First-principles data

compound & space group & case & functional & remark & formation energy E_f [eV] \\
\hline
Cu2HfP2 & P-3m1 & neutral Cu interstitial, 30-atom cell, from the pure elements & WC & doubtful: it includes the strain energy of another functional's geometry & 0.9 \\
In2Ga2Se3Te & P3m1, trigonal & neutral Te monovacancy, under -3% of biaxial strain in the (0001) plane (on the ordered crystal's own axes), 32-atom cell, from the pure elements & PBEsol+D3(BJ) & doubtful: it includes the strain energy of another functional's geometry & 0.7 \\